DFT results

harmonic transition-state theory on RPBE//rev-vdW-DF2 run on reaction cyclo[CH2CH2CH2CH2CH2]* → cyclo[CH2CH2CH2CH2CH]* + H* on Al/Cu-terminated θ-CuAl2(101) finished: log10 of the site-normalized backward rate constant in s⁻¹ at unit coverages, 300 °C = 2.5, log10 of the probability of reaction per surface impingement from the gas at 300 °C = -19.3
harmonic transition-state theory on optB88-vdW//rev-vdW-DF2 run on reaction H2* + F* → HF* + H* on Ru(0001) precovered with 11.8 F per nm², A = 1.02 nm² (remark: the same calculation in rev-vdW-DF2 missed its lab check on clean surfaces' barriers; an adsorbed state may be short-lived) finished: log10 of the site-normalized backward rate constant in s⁻¹ at unit coverages, 300 °C = -2.1
harmonic transition-state theory on RPBE//rev-vdW-DF2 run on the reaction Si2H6* → 2 SiH3* on Si-terminated TaSi2(10-12) precovered with 9.2 Cl per nm², 1.53 nm² cell (remark: the surface itself rearranges; the layer rearranges into a higher form than its reference, and a lower one may exist; the layer has a lower arrangement that the search missed; counts from the reactant's rearranged layer; the top may be too high, as its layer is in a higher form than the reactant's; may include a further rebuilding of the surface; the layer is metastable; only an estimate, as no saddle converged) finished: log10 of the site-normalized backward rate constant in s⁻¹ at unit coverages, 300 °C = 7.5
harmonic transition-state theory on RPBE//rev-vdW-DF2 run on reaction SiH3CH3* → CH3* + SiH3* on Si-terminated IrSi(011) (axes b < a < c) precovered with 2.5 CH2CHCH2 per nm², A = 1.57 nm² (remark: the layer rearranges into a higher form than its reference, and a lower one may exist) finished: log10 of the site-normalized backward rate constant in s⁻¹ at unit coverages, 300 °C = -14.9